At the r2SCAN level, Ni₂PtS₄ in Imma, no. 74 shows an unscreened plasma frequency of 2.28 eV, an rms band velocity at the Fermi level of 3.13 ×10⁵ m/s, a resistivity–mean free path product (ρλ) of 32.0 ×10⁻¹⁶ Ω m², a lowest plasma frequency ωp of 2.11 eV, a maximum Drude plasma frequency of 2.52 eV and a resistivity scaling figure of merit ρλ for the best axis of 26.8 ×10⁻¹⁶ Ω m².

At the r2SCAN level, Ba₃Ag₂In₃ in C2/m, no. 12 shows an unscreened plasma frequency of 2.99 eV, an rms band velocity at the Fermi level of 4.21 ×10⁵ m/s, a resistivity–mean free path product (ρλ) of 25.2 ×10⁻¹⁶ Ω m², a lowest plasma frequency ωp of 2.01 eV, a maximum Drude plasma frequency of 3.76 eV and a resistivity scaling figure of merit ρλ for the best axis of 16.2 ×10⁻¹⁶ Ω m².

At the r2SCAN level, EuFe₂Si₂ in I4/mmm, no. 139 shows an unscreened plasma frequency of 2.01 eV, an rms band velocity at the Fermi level of 2.05 ×10⁵ m/s, a resistivity–mean free path product (ρλ) of 26.7 ×10⁻¹⁶ Ω m², a lowest plasma frequency ωp of 1.94 eV, a maximum Drude plasma frequency of 2.15 eV and a resistivity scaling figure of merit ρλ for the best axis of 24.4 ×10⁻¹⁶ Ω m².

According to r2SCAN, ScRhGe in Pnma has an unscreened plasma frequency of 2.64 eV, an rms band velocity at the Fermi level of 3.63 ×10⁵ m/s, a resistivity–mean free path product (ρλ) of 27.0 ×10⁻¹⁶ Ω m², a lowest plasma frequency ωp of 2.17 eV, a maximum Drude plasma frequency of 3.01 eV and a resistivity scaling figure of merit ρλ for the best axis of 20.5 ×10⁻¹⁶ Ω m².

According to r2SCAN, Sc₂ZrRu in Imm2, no. 44 has an unscreened plasma frequency of 3.50 eV, an rms band velocity at the Fermi level of 3.59 ×10⁵ m/s, a resistivity–mean free path product (ρλ) of 15.0 ×10⁻¹⁶ Ω m², a lowest plasma frequency ωp of 3.25 eV, a maximum Drude plasma frequency of 3.83 eV and a resistivity scaling figure of merit ρλ for the best axis of 12.0 ×10⁻¹⁶ Ω m².

According to r2SCAN, WMoPt₃ in C2/m, no. 12 has an unscreened plasma frequency of 3.70 eV, an rms band velocity at the Fermi level of 3.47 ×10⁵ m/s, a resistivity–mean free path product (ρλ) of 13.6 ×10⁻¹⁶ Ω m², a lowest plasma frequency ωp of 2.94 eV, a maximum Drude plasma frequency of 4.14 eV and a resistivity scaling figure of merit ρλ for the best axis of 10.7 ×10⁻¹⁶ Ω m².

According to r2SCAN, SrAg₃In₆ in P2₁/m, no. 11 has an unscreened plasma frequency of 3.72 eV, an rms band velocity at the Fermi level of 6.07 ×10⁵ m/s, a resistivity–mean free path product (ρλ) of 23.5 ×10⁻¹⁶ Ω m², a lowest plasma frequency ωp of 3.07 eV, a maximum Drude plasma frequency of 4.41 eV and a resistivity scaling figure of merit ρλ for the best axis of 18.3 ×10⁻¹⁶ Ω m².

According to r2SCAN, Ba6RhS in R-3 has an unscreened plasma frequency of 1.41 eV, an rms band velocity at the Fermi level of 2.31 ×10⁵ m/s, a resistivity–mean free path product (ρλ) of 61.7 ×10⁻¹⁶ Ω m², a lowest plasma frequency ωp of 1.28 eV, a maximum Drude plasma frequency of 1.47 eV and a resistivity scaling figure of merit ρλ for the best axis of 54.9 ×10⁻¹⁶ Ω m².